Simulation summary

compound & system & functional & remark & result \\
\hline
amorphous Si4O5N2 & reaction Si-O + H2 → Si-H + H-O of one molecule with one Si-O bond, at one 1.69 Å bond picked for a low transition state, with the attacked Si bonded to 3 N and 1 O, and the leaving O to 2 Si at an angle of 94° to the bond & PBE0-D3(BJ) on r2SCAN+rVV10 geometries & a learned potential made the glass & calculated gamma-point energy gap of the simulation cell before exposure to the molecule 5.80 eV; calculated supercell band gap at Γ with the unreacted molecule nearby 5.92 eV; calculated Γ-point band gap of the cell at the transition state 5.66 eV; calculated Γ-point band gap of the product supercell 5.78 eV \\
a-GeSe & reaction Ge-Se + H2 → Ge-H + H-Se of one molecule with one Ge-Se bond, at one 2.52 Å bond picked as typical, with the attacked Ge bonded to 3 Se, and the leaving Se to 2 Ge at an angle of 109° to the bond & PBE0-D3(BJ) on r2SCAN+rVV10 geometries & a learned potential made the glass & calculated gamma-point energy gap of the simulation cell before exposure to the molecule 1.99 eV; calculated supercell band gap at Γ with the unreacted molecule nearby 1.98 eV \\
a-La₂Hf₂O₇ & reaction La-O + NH3 → La-NH2 + H-O of one molecule with one La-O bond, at one 2.57 Å bond picked as typical, with the attacked La bonded to 6 O, and the leaving O to 4 La at angles of 97°, 98° and 146° to the bond & PBE0-D3(BJ) on r2SCAN+rVV10 geometries & a learned potential made the glass; the attacked bond doesn't fully break & calculated Γ-point band gap of the product supercell 5.21 eV \\
Si-rich a-SiN:H with 13 at.% H (Si₅₂N₅₆H₁₆ model) & reaction Si-Si + NH3 → Si-NH2 + H-Si of one molecule with one Si-Si bond, at one 2.37 Å bond picked as typical, with the attacked Si bonded to 2 N and 2 Si, and the leaving Si to 1 H, 2 N and 1 Si at angles of 100°, 114° and 119° to the bond & PBE0-D3(BJ) on r2SCAN+rVV10 geometries & the glass is a bond-switching model; the highest of 2 saddles; a higher saddle may lie on the way & calculated Γ-point band gap of the cell at the transition state 3.91 eV \\